First-principles data

formula, case, method, remark, "slope of the formation energy with tensile biaxial strain in the (001) plane (charge +2, Fermi level at the valence band top) [meV/%]", "slope of the formation energy with tensile strain under uniaxial stress along [100] (charge +2, Fermi level at the valence band top) [meV/%]"
monoclinic gallium(III) oxide, "Tc at the Ga position, in its lowest form at each charge", hybrid DFT (HSE06), the supercell may bias an open shell's anisotropy; not checked against measurements, -39, 15